Computed values

Q: What does HISS give for a germanium–tin defect pair (Ge_Si–Sn_Si) in low quartz (SiO₂) (spin magnetic moments of 0 and 1 μB in charge states 0 and -1, respectively) (remark: the same atoms are lower as another defect; one vibration describes it poorly; such values missed their lab check)?
A: The HR factor, q = 0, starting at the q = -1 geometry is 91, the effective phonon energy at charge 0, 0/-1 configuration coordinate is 22 meV, the HR factor, q = -1, starting at the q = 0 geometry is 53, the effective phonon energy at charge -1, 0/-1 configuration coordinate is 28 meV and the PL FWHM (0 K, hole capture, initial charge -1) is 0.66 eV.